DFT (r2SCAN) predicts that the (11-20) face of YAu₄Zn₆ (P-6m2, hexagonal) has a surface energy of 1.02 J/m2.

DFT (r2SCAN) predicts that Pb₆IrO₁₂ (R-3, rhombohedral) has a net magnetic moment of 0.00 μB/atom.

DFT (r2SCAN) gives Hf₂TcRh (Fm-3m, cubic) a bulk modulus of 198 GPa.

DFT (r2SCAN) gives the (110) face of B2 MnZn (remark: on (110), O next to Mn, H to Mn and Zn) a barrier to splitting adsorbed H2O in r2SCAN of 0.99 eV, a barrier to splitting gaseous H2O in r2SCAN of 0.48 eV and a transition-state energy for splitting H2O in r2SCAN of 0.481 eV.

DFT (r2SCAN) predicts that La₃RuGe₃ (C2/m, monoclinic) (remark: the magnetic order is undecided) has a largest atomic moment of 0.17 μB, a magnetisation of 0.00 T, a size of the spin polarisation at Fermi level of 0.00 % and a lead of parallel spins over the best other order of -1 meV per magnetic atom.

r2SCAN+rVV10 predicts that NiZrTe2 (Cmce) has a density of 6.80 g/cm³, an energy above competing phases of 14 meV/atom, a cohesive energy of 4.77 eV/atom and a states at Fermi level of 0.21 per eV per atom.

r2SCAN+rVV10 gives Ta₃Al (Pm-3n, cubic) a formation energy of -0.14 eV/atom. As measured, Ta3Al (phase not stated) has a formation enthalpy of -37.2 kJ/mol, or -0.0964 eV/atom (298 K, Knudsen effusion mass spectrometry).

r2SCANh predicts that CuNi₂O₄ (C2/m, monoclinic) has a net magnetic moment of 0.14 μB/atom.